* reaction Rh(EtCp)(cod)* → Rh(cyclo[C(CHCH3)CHCHCHCH])(cod)* + H* on Rh(100), cod: 1,5-cyclooctadiene: r2SCAN+rVV10//rev-vdW-DF2 (remark: this method puts whole depositions too far uphill; an adsorbed state has a lower form, perhaps behind a barrier; an adsorbate's ring lies on the surface, and has nearly left its metal) ΔE of reaction with adsorbates at infinite separation -2.38 eV
* scission of surface-bound CCH₂CHCCCHCHC into surface-bound CCH₂CHCC and CHCHC on Ir(100): RPBE//rev-vdW-DF2 (remark: not checked against measurements) ΔE of reaction with adsorbates at infinite separation 0.29 eV
* Al(CH₃)₂Cl* dissociation to Al(CH₃)₂* and Cl* on the Al/Ni-terminated NiAl(110) surface with 22.4 preadsorbed Ni atoms per nm², supercell area of 0.94 nm²: rev-vdW-DF2 (remark: this method puts whole depositions too far uphill; the surface itself rearranges; the program warned about an electronic state; the layer rearranges into a higher form than its reference, and a lower one may exist; an adsorbed state may be short-lived; the layer rearranges into a lower form than its reference) ΔE of reaction with adsorbates at infinite separation 0.10 eV
* the reaction CH3CH2OH* → CH3CH2O* + H* on Ru(0001) precovered with 1.3 cod per nm², 1.59 nm² cell, cod: 1,5-cyclooctadiene: RPBE//rev-vdW-DF2 (remark: not checked against measurements) ΔE of reaction with adsorbates at infinite separation -0.52 eV
* transfer of one hydrogen atom from CH₃CH₂OH* to the surface, leaving CH₃CH₂O*, on Mo(110) initially covered with 2.3 Cp rings/nm², supercell area of 1.75 nm²: rev-vdW-DF2 (remark: not checked against measurements) ΔE of reaction with adsorbates at infinite separation -1.58 eV
* reaction Al(CH3CH(CH2)CH3)(N(CH3)2)* → Al(N(CH3)2)* + CH3CH(CH2)CH3* on Al-terminated D023-ZrAl3(110): optB88-vdW//rev-vdW-DF2 (remark: this method puts whole depositions too far uphill) ΔE of reaction with adsorbates at infinite separation 0.65 eV